- BeIn2SiN4 [I-42m]: r2SCAN calculated band gap 1.7 eV
- orthorhombic AuMg2Gd(130) surface [No. 63]: r2SCAN work function 3.6 eV
- USn2 [Cmmm], (010) surface: RPBE adsorption energy of H by RPBE 0.10 eV
- cubic Cd3MgS4 [No. 215]: evGW0 from r2SCAN least direct gap by evGW0 3.27 eV
- monoclinic CrBi24Sb7Te48 [No. 8]: HSE06 calculated band gap 0.8 eV
- orthorhombic Al5Cu3Y2 [No. 72]: r2SCAN density 4.77 g/cm³, energy above competing phases 27 meV/atom, cohesive energy 4.27 eV/atom, states at Fermi level 0.32 per eV per atom
- triclinic NaH2As3O9 [No. 2]: r2SCAN+rVV10 formation energy -1.4 eV/atom
- tetragonal CdYCaNaF8(213) surface [No. 119]: r2SCAN surface energy 0.6 J/m2
- cubic Mo24Si7P [No. 204], element: P: r2SCAN, harmonic root-mean-square displacement of P along one axis at 298 K by r2SCAN 0.07 Å
- orthorhombic SrGeSe2 [No. 26]: the study of doping limits (r2SCAN, against HSE06's band edges) n-type doping limit below the conduction-band bottom -0.06 eV, p-type doping limit above the valence-band top -0.05 eV, lower doping limit -0.06 eV
- Ca5Ti2N6 [C2/c], (11-2) surface: r2SCAN surface energy 1.1 J/m2
- monoclinic KSi2P3 [No. 15]: HSE06 calculated band gap 1.7 eV
- orthorhombic TlCa6Li2 [No. 69]: r2SCAN shear modulus 16 GPa, Young's modulus 37 GPa
- monoclinic MnTl2Cl4 [No. 11]: HSE06 calculated band gap 4.3 eV
- orthorhombic CdTlI3(001) surface [No. 62]: HSE06, as a correction to r2SCAN+rVV10 ionisation energy by HSE06 6.23 eV, electron affinity by HSE06 3.39 eV
- hexagonal WZnN2(0001) surface [No. 194]: r2SCAN ionization energy 4.4 eV
- tetragonal In3AgSb2Te2 [No. 115]: QSGW calculated band gap 0.7 eV
- monoclinic V4Ba12O19 [No. 12]: r2SCAN volume 18 Å³/atom
- tetragonal BeHg4Se5 [No. 82]: HSE06 calculated least direct gap 0.62 eV
- orthorhombic SnO [No. 63]: r2SCAN+rVV10 density 6.20 g/cm³, energy above competing phases 238 meV/atom, cohesive energy 4.38 eV/atom; vs measured: SnO (P4/nmm): density = 6.5 g/cm³, cohesive energy = 837.1 kJ/mol, or 4.338 eV per atom (standard enthalpy of atomisation at 298 K)
- trigonal Ir3Si2(10-11) surface [No. 164]: LDA work function 5.4 eV
- orthorhombic AlZr2Si(001) surface [No. 38], slab: large: r2SCAN adsorption energy of OH by r2SCAN -2.03 eV
- Ti8N5 [P-4m2]: PBEsol density 5.12 g/cm³, energy above competing phases 44 meV/atom, states at Fermi level 0.50 per eV per atom
- triclinic RuTi15Cu8O40 [No. 1]: HSE06 density 4.83 g/cm³, energy above competing phases 65 meV/atom
- rhombohedral Ga15YAs12P4 [No. 160]: r2SCANh calculated band gap 1.7 eV
- tetragonal TiNdLiO4 [No. 129]: HSE06 (remark: 4f levels left out) calculated least direct gap 4.14 eV
- monoclinic Zn22Ni3(110) surface [No. 12]: RPBE (remark: relaxed again to a volume 9% larger than its try's) adsorption energy of CO by RPBE -1.16 eV
- tetragonal BeNi2 [No. 139]: r2SCAN mean energy of a set of vacancies 1.62 eV
- orthorhombic Zr4SiC2 [No. 63]: r2SCAN elongation of the equilibrium shape 1.07, flatness of the equilibrium shape 1.03, share of the equilibrium shape on its main form of face 48.7 %, mean surface energy of the equilibrium shape 1.92 J/m², formation energy of a 5 nm particle -0.631 eV per atom, sphericity of the equilibrium shape 0.89
- rhombohedral Sc2CaTe4 [No. 166]: HSE06 calculated least direct gap 2.36 eV, calculated band gap with spin-orbit coupling 1.31 eV
- orthorhombic KRbTe2 [No. 26]: r2SCAN+rVV10 formation energy -1.0 eV/atom
- monoclinic Li3ScB2O6 [No. 14]: r2SCAN shear modulus 54 GPa, Young's modulus 137 GPa